DFT results

Calculations on Y2Rh3Zn [P63/mmc] with r2SCAN yield a field gradient Vzz (Y) of 0.68 ×10²¹ V/m², a field gradient's asymmetry (Y) of 0.00, a field gradient Vzz (Rh) of -7.96 ×10²¹ V/m², a field gradient's asymmetry (Rh) of 0.26, a field gradient Vzz (Zn) of -5.04 ×10²¹ V/m² and a field gradient's asymmetry (Zn) of 0.00.
Calculations on Na2MnV2S6 [C2/m] with r2SCAN yield a field gradient Vzz (Na) of -0.60 ×10²¹ V/m², a field gradient's asymmetry (Na) of 0.34, a quadrupole coupling size (Na) of 1.51 MHz, a highest NQR line (Na) of 0.770 MHz, a field gradient Vzz (Mn) of 2.88 ×10²¹ V/m² and a field gradient's asymmetry (Mn) of 0.59.
Calculations on Tl8TeI3Cl3 [R-3m] with r²SCAN+rVV10 yield a field gradient Vzz (Cl) of -0.67 ×10²¹ V/m², a field gradient's asymmetry (Cl) of 0.43, a quadrupole coupling size (Cl) of 1.33 MHz and a highest NQR line (Cl) of 0.685 MHz.
With r2SCAN, we obtain for Ca8AuZn2 [Cm] a field gradient Vzz (Zn) of -2.03 ×10²¹ V/m², a field gradient's asymmetry (Zn) of 0.36, a quadrupole coupling size (Zn) of 5.99 MHz and a highest NQR line (Zn) of 1.75 MHz.